Simulation summary

Task: estimate the r²SCAN+rVV10 result for rock-salt scandium bismuthide.
Answer: magnetic moment 0.0 μB per atom

Task: estimate the r2SCAN meta-GGA result for monoclinic Cu$_2$MgSiSeS$_3$ (Cm).
Answer: magnetic moment 0.0 μB per atom

Q: What does r2SCAN meta-GGA give for orthorhombic Sc$_2$OSe$_2$ (Pnma)?
A: The magnetic moment is 0.0 μB per atom.

Q: What does r2SCAN meta-GGA give for Ti2MoPb (P4/mmm)?
A: The magnetic moment is 0.0 μB per atom.

Task: estimate the r2SCAN meta-GGA result for ilmenite-type ZnSnO3 (R-3).
Answer: magnetic moment 0.0 μB per atom

Q: What does r2SCAN meta-GGA give for Ti2ZnGa (P4/mmm)?
A: The magnetic moment is 0.0 μB per atom.

Task: estimate the PBE0 result for orthorhombic Ba$_5$(BO$_3$)$_3$I (C222$_1$).
Answer: magnetic moment 0.0 μB per atom

Task: estimate the r²SCAN+rVV10 result for monoclinic MgCd$_2$Te$_3$ (Cc).
Answer: magnetic moment 0.0 μB per atom

Q: What does r2SCAN meta-GGA give for Sc3Al5O12 (Ia-3d)?
A: The magnetic moment is 0.0 μB per atom.

Q: What does r2SCAN meta-GGA give for rhombohedral K$_2$Na$_2$ZnP$_2$ (R$\bar{3}$m)?
A: The magnetic moment is 0.0 μB per atom.

Q: What does r2SCAN meta-GGA give for zinc-blende gallium nitride (F$\bar{4}$3m)?
A: The magnetic moment is 0.0 μB per atom.

Q: What does r2SCAN meta-GGA give for Ti6Fe7Al16 (Fm-3m)?
A: The magnetic moment is 0.1 μB per atom.

Q: What does r2SCAN meta-GGA give for tetragonal Nb$_4$O$_5$ (I4/m)?
A: The magnetic moment is 0.0 μB per atom.

Task: estimate the r2SCAN meta-GGA result for orthorhombic Y$_3$Pd$_2$Ga$_9$ (Immm).
Answer: magnetic moment 0.0 μB per atom

Q: What does r2SCAN meta-GGA give for rhombohedral Nd$_2$Fe$_{15}$Co$_2$ (R$\bar{3}$m) (remark: 4f moments left out)?
A: The magnetic moment is 2.2 μB per atom.

Task: estimate the r2SCAN meta-GGA result for Fe5Sn7 (I4mm).
Answer: magnetic moment 0.0 μB per atom

Q: What does r²SCAN+rVV10 give for InP3O9 (Cc)?
A: The magnetic moment is 0.0 μB per atom.

Task: estimate the r²SCAN+D4 result for monoclinic C$_4$S$_2$F$_{12}$ (P2$_1$/c).
Answer: magnetic moment 0.0 μB per atom

Q: What does r2SCAN meta-GGA give for hexagonal CaZnOS (calcium zinc oxysulfide) (P6$_3$mc)?
A: The magnetic moment is 0.0 μB per atom.

Task: estimate the r²SCAN+rVV10 result for monoclinic KCaSiO$_3$(OH) (P2$_1$).
Answer: magnetic moment 0.0 μB per atom

Q: What does r2SCAN meta-GGA give for tetragonal Cu$_3$SbTe$_4$ (I$\bar{4}$2m)?
A: The magnetic moment is 0.0 μB per atom.

Task: estimate the r2SCAN meta-GGA result for tetragonal Ti$_2$TaGe$_2$ (P4/mbm).
Answer: magnetic moment 0.0 μB per atom

Task: estimate the HSE06 hybrid DFT result for monoclinic Ba$_3$CrO$_6$ (C2/m).
Answer: magnetic moment 0.0 μB per atom

Q: What does r2SCAN meta-GGA give for TaRu3 (Pm-3m)?
A: The magnetic moment is 0.0 μB per atom.